DFT results

| Crystal | Theory | Result |
|---|---|---|
| tetragonal TlAlF4(001) on a eulytite-type Bi4Ge3O12(100) substrate | r2SCAN+rVV10 with HSE06 band edges | valence band offset of TlAlF4 with respect to Bi4Ge3O12 0.887 eV; conduction band offset of TlAlF4 with respect to Bi4Ge3O12 1.57 eV |
| tetragonal BaTiO3(110) on a tetragonal CuGaSe2(101) substrate, lattice match 2 | r2SCAN+rVV10 with HSE06 band edges | valence band offset of BaTiO3 with respect to CuGaSe2 -2.51 eV; conduction band offset of BaTiO3 with respect to CuGaSe2 -0.592 eV |
| tetragonal SrHBr(001) on a cubic InP(110) substrate, lattice match 2 | r2SCAN+rVV10 with HSE06 band edges | valence band offset of SrHBr with respect to InP -1.41 eV; conduction band offset of SrHBr with respect to InP 1.98 eV |
| rock-salt LiF(100) on an orthorhombic Ba2PdF6(100) substrate | r2SCAN+rVV10 with HSE06 band edges | valence band offset of LiF with respect to Ba2PdF6 -1.62 eV; conduction band offset of LiF with respect to Ba2PdF6 6.20 eV |